Calculated properties

Q: What does DFT-PBEsol give for YIrZn (space group Cmcm)?
A: The E$_{form}$ is -0.64 eV/atom.

Task: estimate the WC result for MgZrPdZn (space group F$\bar{4}$3m, No. 216) (remark: doubtful: it includes the strain energy of another functional's geometry).
Answer: E$_{form}$ -0.52 eV/atom

Q: What does N12 give for MoIr$_{5}$ (space group C2/m, No. 12) (remark: doubtful: it includes the strain energy of another functional's geometry)?
A: The E$_{form}$ is -0.19 eV/atom.

Q: What does DFT (LDA) give for CsVSSe$_{2}$ (space group P$\bar{1}$, No. 2) (remark: doubtful: it includes the strain energy of another functional's geometry)?
A: The E$_{form}$ is -0.97 eV/atom.